DFT (r2SCAN) gives ordered Ba0.5Sr0.5OsIrB2 (P-4m2) a modulus of rigidity (G) of 55 GPa and a modulus of elasticity in tension of 140 GPa.

r²SCAN+D4 predicts that LiAgS (R-3m) has a modulus of rigidity (G) of 26 GPa and a modulus of elasticity in tension of 68 GPa.

r²SCAN+U gives NiPd3O6 (Pbam) a modulus of rigidity (G) of 69 GPa and a modulus of elasticity in tension of 185 GPa.

DFT (r2SCAN) gives YAg3OCl4 (P4/nmm) a modulus of rigidity (G) of 13 GPa and a modulus of elasticity in tension of 35 GPa.

Measurements on SiC (phase not stated) find a Young's modulus of 480 GPa (whisker). Measurements on SiC (α, P63mc) find a shear modulus of 178 GPa (ceramic, 298 K, sintered). DFT (r2SCAN) gives SiC (P63) a modulus of rigidity (G) of 189 GPa and a modulus of elasticity in tension of 442 GPa.

DFT (r2SCAN) gives KBa3Ti2Ta2O12 (P-4m2) a modulus of rigidity (G) of 114 GPa and a modulus of elasticity in tension of 284 GPa.

DFT (r2SCAN) predicts that Ir2Ga3 (P-3m1) has a modulus of rigidity (G) of 57 GPa and a modulus of elasticity in tension of 155 GPa.

DFT (r2SCAN) predicts that CaNd3Te4 (Pm-3m) has a modulus of rigidity (G) of 28 GPa and a modulus of elasticity in tension of 72 GPa.

DFT (r2SCAN) gives Ge4MoO11 (P-1) a modulus of rigidity (G) of 121 GPa and a modulus of elasticity in tension of 300 GPa.

DFT (r2SCAN) predicts that HfTa3Ge4As4 (P4mm) has a modulus of rigidity (G) of 93 GPa and a modulus of elasticity in tension of 231 GPa.

DFT (r2SCAN) gives Y14N9S5 (R-3m) a modulus of rigidity (G) of 94 GPa and a modulus of elasticity in tension of 230 GPa.

r²SCAN+U gives RbNi2GaO6 (C2/m) a modulus of rigidity (G) of 35 GPa and a modulus of elasticity in tension of 91 GPa.

r²SCAN+U predicts that V2SiB2O10 (C2) has a modulus of rigidity (G) of 26 GPa and a modulus of elasticity in tension of 57 GPa.

DFT (r2SCAN) predicts that Ba3Al3N5 (P213) has a modulus of rigidity (G) of 26 GPa and a modulus of elasticity in tension of 71 GPa.

r²SCAN+U gives Mg4VO5 (R-3m) a modulus of rigidity (G) of 127 GPa and a modulus of elasticity in tension of 306 GPa.

DFT (r2SCAN) gives Nb4VC5 (I4/m) a modulus of rigidity (G) of 200 GPa and a modulus of elasticity in tension of 489 GPa.